When CrFe4Ir (space group #216) is calculated with PBEsol+DMFT, the max. long-lived d moment (PM state) is 3.554 μB and the maximum instantaneous local moment of a d shell is 3.819 μB.

When an indium dopant on a cadmium site (In_Cd) in Ba2CdH6 (space group #139) (1 in 5) is calculated with r2SCAN+SOC, the substitution energy E_sub is 1.1 eV.

When a neutral H vacancy (site 1 of 2) in CaH4SeO6 (space group C2/c) (24-atom cell) is calculated with GGA-PBEsol (remark: doubtful: two programs disagree under PBEsol), the maximum atom-resolved spin moment is 0.614 μB.

When the Sr6Pt2Au (11-20) surface (space group #162) (7.4 Å film) is calculated with r2SCAN+SOC, the density of states within about 0.2 eV of the Fermi energy is 0.628 states/eV per atom.

We ran r²SCAN on Au substituting for Pt (11-fold site) in LaPt6Ge3Si (space group P-6m2) (1 in 18) and found that its lattice constant a is 7.225 Å, its lattice constant c is 4.061 Å, its ⟨d⟩ from the doped site to its 11 NNs is 2.847 Å and its volume change per atom is 0.801 %.

We ran SCAN+rVV10 on a titanium dopant on an aluminum site (Ti_Al) in Fe3Al (space group #225) (1 in 8) (remark: doubtful: it includes the strain energy of another functional's geometry) and found that its substitution energy E_sub is -0.1 eV.

When the Na3ScF6 (001) surface (space group #14) (16.2 Å film) is calculated with r2SCAN+D3(BJ), the surface formation energy is 0.6 J/m².

When SrGe2I5Br (space group #8) is calculated with DFT-LDA, the directionally averaged hole effective mass (harmonic mean) is 1.061 m0.